Na2CaMnAl2(PO4)2(OH)2F4 in P-1 by r2SCAN+U => separation of the two highest valence bands in the VBM spin channel 0.44 eV
RaSrCo₂O₆ in Amm2, #38 by r2SCAN+U => separation of the two highest valence bands in the VBM spin channel 0.29 eV
C₉H₄FeN₂O₄ in P2₁/c, #14 by r2SCAN+rVV10 => separation of the two highest valence bands in the VBM spin channel 0.00 eV
Cd3Mn2Te5 in I-4m2 by r2SCAN+rVV10 => separation of the two highest valence bands in the VBM spin channel 0.00 eV
Ba₂ErPuO₆ in C2/m, #12 by DFT (r2SCAN) => separation of the two highest valence bands in the VBM spin channel 0.00 eV
RbMgCoCl₅ in C2/c, #15 by r2SCAN+U+rVV10 => separation of the two highest valence bands in the VBM spin channel 0.00 eV
CrVO₃ in P1̄, #2 by r2SCAN+U => separation of the two highest valence bands in the VBM spin channel 0.03 eV
NiV3O8 in C2 by r2SCAN+U => separation of the two highest valence bands in the VBM spin channel 1.69 eV